* clean (111) surface of copper, reaction [C5H7O2]* + Hf(NMe2)4 → NMe2* + [C5H7O2]Hf(NMe2)3* (Hf(NMe2)4 = tetrakis(dimethylamido)hafnium) at a full inhibitor layer of acetylacetone (enol) (bound by Hacac → C5H7O2* + ½ H2; 2.7 per nm²), 1.48 nm² supercell: r2SCAN+rVV10 (remark: an unconfirmed saddle) Hf–O distance between the reacting atoms in the transition state 2.15 angstrom, Hf–N distance between the reacting atoms in the transition state 3.06 angstrom, N–Cu distance between the reacting atoms in the transition state 2.02 angstrom
* clean (110) surface of tungsten, reaction [C4H11OSi]* + Hf(NMe2)4 → NMe2* + [C4H11OSi]Hf(NMe2)3* (Hf(NMe2)4 = tetrakis(dimethylamido)hafnium) at a full inhibitor layer of methoxytrimethylsilane (bound by SiMe3(OMe) → SiC4H11O* + ½ H2; 2.7 per nm²), 1.48 nm² supercell: r2SCAN+rVV10 (remark: an unconfirmed saddle) Hf–O distance between the reacting atoms in the transition state 2.25 angstrom, Hf–N distance between the reacting atoms in the transition state 2.92 angstrom, N–W distance between the reacting atoms in the transition state 3.22 angstrom